Computed values

* TiGeSi (Fdd2), +1.5% uniaxial strain along [010]: r²SCAN N(E) within ~0.2 eV of E<sub>F</sub> 0.357 states/eV per atom, energy relative to the unstrained structure 3.881 meV atom⁻¹, uniaxial normal stress (compression negative) 5.248 GPa